Calculated properties

Q: What does r2SCAN+rVV10 give for the ligand transfer F* + B(CH3)3 → CH3* + BF(CH3)2, which hands CH3 to a top Al atom (originally bonded to 2 O and 2 F) on fluorinated α-phase Al<sub>2</sub>O<sub>3</sub>(0001) with 10.2 F per square nanometre (1.37 nm² cell) (remark: the starting site has a lower form)?
A: The length of the new C-Al bond in the product is 1.91 Å.

Task: estimate the r2SCAN+rVV10 result for a gain peak (mostly the antisymmetric C-H stretch of CH3 bonded to N; the highest in wavenumber of 3 such) in the infrared difference spectrum (after less before, reacting groups only, field normal to the surface, 20 cm-1 line width) of the step O-H* + HfCp(NMe2)3 → O-Hf(NMe2)3* + CpH on α-cristobalite SiO<sub>2</sub>(101) with a single-silanol density of 4.9 nm⁻² (1.6 nm² cell) (remark: not checked against measurements; the product may have lower forms).
Answer: infrared intensity gained (per cell, as that of one line of the same height) 11 km/mol

Q: What does HSE06 on r2SCAN geometries give for an O atom (bonded to 2 Ga and 1 Zn; 3.17 Å from the defect) at an O vacancy holding one H (charge -1; as H on metal; the missing O was bonded to 2 Ga and 1 Zn; nearest metals Zn at 1.7 Å, Ga at 1.7 Å, Ga at 2.1 Å, Zn at 3.4 Å and Ga at 3.5 Å) in amorphous ternary oxide containing gallium and zinc in a mole ratio of 1 to 1 (remark: such values missed their lab check; a learned potential made the glass; metals trap two of the electrons)?
A: The quadrupole coupling C_Q of ¹⁷O is 5.65 MHz.

Task: estimate the r2SCAN+rVV10 result for the ligand transfer F* + B(CH3)3 → CH3* + BF(CH3)2, which hands CH3 to a top Al atom (originally bonded to 5 F) on α-AlF<sub>3</sub>(11-20) (1.39 nm² cell) (remark: this method missed its lab check on barriers; a more strongly bound state lies off this path).
Answer: overall barrier (largest rise from any state to a later one, desorption included) 0.98 eV